First-principles data

Calculations on trigonal AlB₂P₂Sb [P3m1, no. 156] with HSE06 yield an elastic constant C44 of 72.20 GPa, a Poisson's ratio (Hill average) of 0.203, a longitudinal speed of sound in a polycrystal of 7.575 km/s, a transverse speed of sound in a polycrystal of 4.623 km/s and an elastic Debye temperature of 595.2 K.
Calculations on a neutral Mo monovacancy (V_Mo) in hexagonal TaMo₂CN₂ [P-6m2, no. 187] (24-atom host supercell) with PBEsol yield a density of states within about 0.4 eV of the Fermi level of 0.296 states/eV per atom.